With RPBE ΔSCF on r2SCAN+rVV10 geometries, we obtain for a surface Co atom (bonded to 9 Co, and to Zn of the adsorbate; level with the adsorbate-free surface's top heavy atom; one of 3 alike) beside the adsorbed product of the step ZnEt* → Zn* + Et* (earlier: ZnEt2 dissociates at its bond to Et) on adsorbate-free Co(0001) (coverage 1.19 per nm²) (remark: its lab check passed, but had no case like this; its calibration, in a metal, may not carry over; the product may have lower forms; about the mean of a spin-split line) a Co 2p3/2 binding energy (referenced to the Fermi level, calibrated to one measured line) of 778.15 eV.
With HSE06 ΔSCF on r2SCAN+rVV10 geometries, we obtain for a Co atom (bonded to 7 C, and to 2 Hf of the surface) of intact adsorbed CoCp(CO)2 on bare (001) surface of monoclinic HfO2 (coverage 0.95 per nm²) (remark: its lab check passed, but had no case like this; the surface is metastable, as it has a lower form; its calibration, in a metal, may not carry over; a bond of the surface opens; less sure for a transition metal in a compound) a BE(Co 2p3/2) relative to E_vac of the surface prior to adsorption (single-line experimental calibration) of 785.23 eV.
With RPBE ΔSCF on r2SCAN+rVV10 geometries, we obtain for a Co atom (bonded to 3 C and H, and to N of the surface) of intact adsorbed CoCp(CO)2 on clean TiN(100) surface (coverage 0.86 per nm²) (remark: its lab check passed, but had no case like this; partly dissociated, with a bond stretched by over 18%; its calibration, in a metal, may not carry over; less sure for a transition metal in a compound) a Co 2p3/2 binding energy (referenced to the Fermi level, calibrated to one measured line) of 779.28 eV.